First-principles data

Calculations on hexagonal VSeTe (P6̄m2, No. 187) (on the lattice of MoSeTe) with PBE+D3(BJ) yield a net magnetization of 0.3 Bohr magnetons per atom. With DFT (r2SCAN), we obtain for hexagonal WReS₂Se₂ (P6̄m2, No. 187) a net magnetization of 0.1 Bohr magnetons per atom.